La2Pt3Al5 (Ibam) by DFT (r2SCAN) → interband ε2 (3 eV) 12, interband ε2 (5 eV) 9.2
La4InGa3 (R-3m) by DFT (r2SCAN) → interband ε2 (0.5 eV) 11, interband ε2 (0.75 eV) 28, interband ε2 (1 eV) 51, interband ε2 (1.25 eV) 48, interband ε2 (1.5 eV) 40, interband ε2 (2 eV) 25
Ba₂Ag₂Al (C2/c) by DFT (r2SCAN) → interband ε2 (3 eV) 5.8, interband ε2 (5 eV) 3.8
Sc4GaSe2S (P2/m) by DFT (r2SCAN) → interband ε2 (3 eV) 7.0, interband ε2 (5 eV) 6.9
AgCu₂SbSe₄ (I4̄2m) by DFT (r2SCAN) → interband ε2 (3 eV) 7.5, interband ε2 (5 eV) 5.9
LaSn₂Bi (P4/mmm) by r2SCAN+rVV10 → interband ε2 (3 eV) 13, interband ε2 (5 eV) 5.9
Rh₃Te₈ (R3̄) by r2SCAN+rVV10 → interband ε2 (3 eV) 22, interband ε2 (5 eV) 5.3
Sc₆P₅Se (C2/m) by DFT (r2SCAN) → interband ε2 (0.5 eV) 0.31, interband ε2 (0.75 eV) 0.11, interband ε2 (1 eV) 1.7, interband ε2 (1.25 eV) 4.9, interband ε2 (1.5 eV) 9.0, interband ε2 (2 eV) 10
Ba2InGa3Al4 (P-4m2) by DFT (r2SCAN) → interband ε2 (3 eV) 18, interband ε2 (5 eV) 4.6
Pd₈Se (P6̄2m) by DFT (r2SCAN) → interband ε2 (0.5 eV) 156, interband ε2 (0.75 eV) 92, interband ε2 (1 eV) 60, interband ε2 (1.25 eV) 56, interband ε2 (1.5 eV) 34, interband ε2 (2 eV) 20
Mg2TlIn (R-3m) by DFT (r2SCAN) → interband ε2 (0.5 eV) 52, interband ε2 (0.75 eV) 44, interband ε2 (1 eV) 31, interband ε2 (1.25 eV) 32, interband ε2 (1.5 eV) 30, interband ε2 (2 eV) 18
Sn₅Te₆ (C2/m) by r2SCAN+rVV10 → interband ε2 (0.5 eV) 60, interband ε2 (0.75 eV) 17, interband ε2 (1 eV) 6.8, interband ε2 (1.25 eV) 8.9, interband ε2 (1.5 eV) 36, interband ε2 (2 eV) 36